{"formula": "Cu2HgSnTeS3", "sg": "Cm", "xc": "the study of doping limits (r²SCAN, against HSE06's band edges)", "upper limit of the Fermi level under n-type doping, measured down from the CBM [eV]": -0.19, "p-type pinning energy relative to the VBM [eV]": 0.03, "lesser of the p-type doping limit above E_V and the n-type doping limit below E_C [eV]": -0.19}
{"formula": "Cs2V4O9", "sg": "I-42d", "xc": "DFT (r2SCAN)", "formation enthalpy [eV per atom]": -2.61}
{"formula": "InNb2S4", "sg": "Imm2", "xc": "r²SCAN+rVV10", "D_calc [g/cm³]": 4.68, "formation energy ΔE_cp relative to the most competing phases [meV per atom]": 32, "energy of cohesion [eV per atom]": 5.21, "N(E_F) [per eV per atom]": 0.37}
{"formula": "pyrochlore lutetium titanate", "xc": "r²SCAN+U", "magnetic moment [μ_B/atom]": 0.00}
{"formula": "La2Ir4ZnGe3", "sg": "P-4m2", "xc": "DFT (r2SCAN)", "magnetic moment [μ_B/atom]": 0.00}
{"formula": "Zr3SnO8", "sg": "P1", "xc": "TASK", "calculated band gap E_g [eV]": 4.78}
{"formula": "In4AsP3", "sg": "P-43m", "xc": "hybrid DFT (HSE06)", "calculated band gap E_g [eV]": 1.08}
{"formula": "Pt2Te", "sg": "P63/mmc", "case": "(10-12) facet", "xc": "DFT (r2SCAN)", "vacuum work function [eV]": 4.51}